DFT results

amorphous SiO2 with a surface F density of 4.1 nm⁻², reaction MoOCl4 → MoOCl3* + Cl* (opening one of the surface's Si-O bonds), 1.45 nm² cell, gas at 10 Pa
functional: transition-state theory on HSE06-D3(BJ)//r²SCAN+rVV10
remark: r2SCAN+rVV10 missed its lab check on sticking probabilities; a higher saddle may lie on the way; one patch of a glass that a learned potential made; the product can fall back, so it assumes a further step that takes 1 s; the product may have a lower form; the slab has a lower form; with estimated vibrations
log10 of net reaction events per site per second at 150 °C, disregarding competing reactions: -7.8
log10 of net reaction events per site per second at 250 °C, disregarding competing reactions: -8.1
log10 of net reaction events per site per second at 350 °C, disregarding competing reactions: -9.1
log10 of net reaction events per site per second at 450 °C, disregarding competing reactions: -9.7

clean (100) surface of TiN, reaction Mo(CO)6 → Mo(CO)5* + CO*, 1.16 nm² cell, gas at 10 Pa
functional: transition-state theory on rev-vdW-DF2//r²SCAN+rVV10
remark: this method missed its lab check on sticking probabilities; a higher saddle may lie on the way; an unconfirmed saddle; the product can fall back, so it assumes a further step that takes 1 s
log10 of net reaction events per site per second at 150 °C, disregarding competing reactions: 4.1
log10 of net reaction events per site per second at 250 °C, disregarding competing reactions: 1.4
log10 of net reaction events per site per second at 350 °C, disregarding competing reactions: -1.3
log10 of net reaction events per site per second at 450 °C, disregarding competing reactions: -3.3

amorphous HfO2 surface with an OH density of 6.7 nm⁻², reaction O-H* + Hf(NMe2)4 → O-Hf(NMe2)3* + HNMe2 (Hf(NMe2)4 = tetrakis(dimethylamido)hafnium) at a full inhibitor layer of 1-hexyne (bound by BuCCH + OH* → C6H9* + H2O; 5.0 per nm²), less one molecule per cell,, 1.19 nm² cell, gas at 10 Pa
functional: transition-state theory on ωB97M-V//r²SCAN+rVV10
remark: not checked against measurements; a surface atom is drawn up, over an unknown barrier; an unconfirmed saddle; one patch of a glass that a learned potential made; the separated products may be too high; with estimated vibrations
log10 of net reaction events per site per second at 150 °C, disregarding competing reactions: -13.7
log10 of net reaction events per site per second at 250 °C, disregarding competing reactions: -12.1
log10 of net reaction events per site per second at 350 °C, disregarding competing reactions: -11.0

hydroxylated monoclinic ZrO2(-111), with 4.5 bridging OH per nm², reaction O-H* + MoCl5 → O-MoCl4* + HCl at a full inhibitor layer of ethanol (bound by EtOH + OH* → C2H5O* + H2O; 4.5 per nm²), less one molecule per cell,, 1.33 nm² cell, gas at 10 Pa
functional: transition-state theory on optB88-vdW//r²SCAN+rVV10
remark: not checked against measurements; with estimated vibrations
log10 of net reaction events per site per second at 250 °C, disregarding competing reactions: 4.1
log10 of net reaction events per site per second at 400 °C, disregarding competing reactions: 4.1
log10 of net reaction events per site per second at 550 °C, disregarding competing reactions: 4.0